Simulation summary

Crystal  Symmetry  Case  Functional  Remark  Result
Ca<sub>2</sub>ZnSn  Fm-3m  -  hybrid DFT (HSE06)  -  computed band gap 0.0 eV
LiCrGe<sub>2</sub>O<sub>6</sub>  C2/c  -  r²SCAN+U shifted to the HSE06 gap  -  refractive index at 589 nm (nearly perpendicular to the ab plane) 1.83; refractive index at 589 nm (along b) 1.85; refractive index at 589 nm (at 8° from a) 1.86
SrCa<sub>2</sub>MnBr<sub>8</sub>  P2/m  -  r²SCAN+U+rVV10  -  largest spin moment within a sphere 4.57 μB
C<sub>12</sub>H<sub>18</sub>Dy<sub>2</sub>N<sub>2</sub>NiO<sub>20</sub>  P-1  -  hybrid DFT (HSE06)  4f levels left out  computed band gap 4.5 eV
C<sub>8</sub>H<sub>16</sub>Ba<sub>2</sub>O<sub>14</sub>  P-1  -  r²SCAN+rVV10  -  bulk modulus 34 GPa
NbMn<sub>3</sub>Rh<sub>4</sub>  P4/mmm  -  DFT (r2SCAN)  -  interband ε2 (3 eV) 19; interband ε2 (5 eV) 12
RhTi<sub>3</sub>S<sub>6</sub>  R-3  -  DFT (r2SCAN)  -  resistivity times mean free path along worst axis 24.9 ×10⁻¹⁶ Ω m²
CrPd<sub>6</sub>Au<sub>5</sub>  P2/m  -  DFT (r2SCAN)  -  volume 16 Å³/atom
Rb<sub>4</sub>AuICl<sub>2</sub>  P2/m  -  r²SCAN+rVV10 shifted to the HSE06 gap  -  refractive index at long wavelengths 1.75; electronic permittivity 3.08; refractive index at 589 nm 1.82; birefringence at long wavelengths 0.008; birefringence at 589 nm 0.018; Abbe number 16
CaEu<sub>2</sub>AsCl<sub>3</sub>  P4/mmm  -  r²SCAN+rVV10  -  reflectance (450 nm) 16 %; reflectance (550 nm) 18 %; reflectance (633 nm) 17 %; reflectance (650 nm) 17 %
ZrVB<sub>3</sub>  Cmcm  -  DFT (r2SCAN)  -  colour CIELAB (L*) 76; colour CIELAB (a*) 2; colour CIELAB (b*) 0.00; colour CIELAB (C*) 2
LaIr4Ge2  P42/mnm  193Ir Mössbauer spectrum  DFT (r2SCAN)  -  isomer shift against Ir metal (Ir) -0.46 mm/s
BaCuSbSe<sub>3</sub>  Pbam  -  r²SCAN+rVV10  -  nearest neighbours (Cu–Se) 2.43 Å; nearest neighbours (Sb–Se) 2.59 Å; nearest neighbours (Ba–Se) 3.20 Å
LiCr2AsO6  R3  -  r²SCAN+U  -  mean Bader basin volume (Li) 2.9 Å³; mean Bader basin volume (Cr) 7.8 Å³; mean Bader basin volume (As) 6.0 Å³; mean Bader basin volume (O) 11.8 Å³
La<sub>2</sub>Ir<sub>4</sub>GeAs<sub>3</sub>  P-4m2  -  DFT (r2SCAN)  -  mean interband ε2 from 800 to 2500 nm 24
LuFePoO<sub>6</sub>  P-31c  -  hybrid DFT (HSE06)  -  sizes of the largest moments within atomic spheres (Fe) 4.06 μB
TiIrIn  C2/m  -  DFT (r2SCAN)  elastically unstable  density 10.4 g/cm³
Li<sub>2</sub>PbPuBr<sub>8</sub>  P-1  -  r²SCAN+rVV10  -  energy above hull 44 meV/atom; cohesive energy 3.29 eV/atom; density 4.91 g/cm³; formation energy with spin-orbit coupling -1.447 eV/atom
Ca<sub>3</sub>Au<sub>4</sub>Zn<sub>7</sub>  C2/m  -  DFT (r2SCAN)  -  interband ε2 (3 eV) 7.2; interband ε2 (5 eV) 5.1
BiGaO3  P4mm  -  DFT (r2SCAN)  -  hole mass (in the ab plane) 0.55 m_e; hole mass (along c) 4.3 m_e
ZrSnO4  I41/a  -  DFT (r2SCAN)  -  electron mass (in the ab plane) 0.49 m_e; electron mass (along c) 0.66 m_e
Ba<sub>2</sub>PdCmO<sub>6</sub>  Fm-3m  -  DFT (r2SCAN)  -  volume 15 Å³/atom
MgRhCuZn  F-43m  -  DFT (r2SCAN)  -  states at the Fermi level 0.38 per eV per atom
β-SrCN2  R-3m  -  DFT (r2SCAN)  -  field gradient Vzz (N) 1.39 ×10²¹ V/m²; field gradient's asymmetry (N) 0.00; quadrupole coupling size (N) 0.685 MHz; highest NQR line (N) 0.514 MHz
Fe<sub>3</sub>O<sub>2</sub>(BO<sub>3</sub>) ludwigite  Pbam  -  r²SCAN+U  -  mean Bader charge (Fe) 1.63 e; mean Bader charge (B) 2.41 e; mean Bader charge (O) -1.46 e
ScNiZn5  P4/mmm  -  DFT (r2SCAN)  -  bulk modulus 94 GPa
Cu<sub>8</sub>Ge<sub>3</sub>  C2/m  -  DFT (r2SCAN)  -  states at the Fermi level 0.31 per eV per atom
Na<sub>2</sub>SnGeCl<sub>6</sub>  R3  -  DFT (r2SCAN)  -  r2SCAN gap without the coupling 3.82 eV
La4Ag3Au2  P-3m1  -  DFT (r2SCAN)  -  interband ε2 (3 eV) 7.1; interband ε2 (5 eV) 6.5
nickel ultraphosphate  P-1  -  r²SCAN+U  -  other spins edge below the valence band top 0.17 eV; other spins edge above the conduction band bottom 0.85 eV
Pd<sub>4</sub>TlSb<sub>2</sub>As  Imm2  -  DFT (r2SCAN)  -  unscreened plasma energy of free electrons 4.79 eV; least unscreened plasma energy over polarisations 4.21 eV; lowest plasmon 15.13 eV; plasmonic quality −ε1/ε2 at 633 nm 0.58; sunlight absorbed by an opaque piece 33 %; daylight through a 10 nm film 28 %
Pd<sub>8</sub>Ga<sub>2</sub>P  P4/mmm  -  DFT (r2SCAN)  -  mean Bader charge (Pd) -0.18 e; mean Bader charge (Ga) 0.69 e; mean Bader charge (P) 0.06 e